* Sr4BiBr5 (space group C2/m): r²SCAN a 19.69 Å, b lattice parameter 4.679 Å, lattice parameter c 8.983 Å, ρ 4.073 g/cm3, mean nearest-neighbor separation 3.135 Å, conventional-cell β 109.1 deg